With HSEsol, we obtain for KLaTi2O6 in Fm-3m (remark: doubtful: it includes the strain energy of another functional's geometry) an energy relative to the P4/mmm order with 33% unlike pairs of 58.84 meV/atom.
With SevenNet-l3i5+D3(BJ) (machine-learned potential), we obtain for tetragonal ordered Ba0.5Sr0.5TiO3 in No. 123 (P4/mmm order with 67% unlike pairs) an energy relative to the P4/mmm order with 33% unlike pairs of 3.336 meV/atom.
With SevenNet-l3i5 (machine-learned potential), we obtain for tetragonal ordered Ba0.5Sr0.5HfO3 in No. 123 (P4/mmm order with 67% unlike pairs) an energy relative to the P4/mmm order with 33% unlike pairs of 2.180 meV/atom.
With TPSS, we obtain for Ba2FeNbO6 in P4/mmm (P4/mmm order with 67% unlike pairs) (remark: doubtful: it includes the strain energy of another functional's geometry) an energy relative to the P4/mmm order with 33% unlike pairs of -1.168 meV/atom.
With r²SCAN, we obtain for tetragonal Co1 Hf2 Mn1 in No. 123 (P4/mmm order with 67% unlike pairs) (remark: doubtful: it includes the strain energy of another functional's geometry) an energy relative to the P4/mmm order with 33% unlike pairs of 14.79 meV/atom.
With MACE-MPA-0 (machine-learned potential), we obtain for RuCoAl2 in P4/mmm (P4/mmm order with 67% unlike pairs) an energy relative to the P4/mmm order with 33% unlike pairs of -18.33 meV/atom.
Calculations on tetragonal Ba2 Bi1 O6 Sc1 in No. 123 (P4/mmm order with 67% unlike pairs) with GGA-PBEsol yield an energy relative to the P4/mmm order with 33% unlike pairs of -21.21 meV/atom.